{"compound": "ordered Sn0.2Ge0.8S0.2Te0.7Se0.1", "space_group": "No. 6", "method": "r²SCAN", "remark": "doubtful: it includes the strain energy of another functional's geometry", "E_form [eV/atom]": -0.09}
{"compound": "C1 Cr1 Mo1", "space_group": "No. 156", "method": "MGGAC", "electronic DOS in a window of about ±0.4 eV centered on the Fermi energy [states/eV per atom]": 0.707}